Simulation summary

monoclinic HfO2 (space group P21/c), Sn on Hf's site next to a vacancy of O, on the O site with 3 Hf neighbours at a mean 2.08 Å, net spin 1 μB at charge -1 and 0 μB at charge -2 by hybrid DFT (HSE06) (remark: such barriers missed their lab check, and real ones can be far lower) -> classical electron capture barrier at charge -1 from the configuration coordinate diagram 0.00 eV, Marcus-theory energy barrier to electron capture, initial charge -1 0.00 eV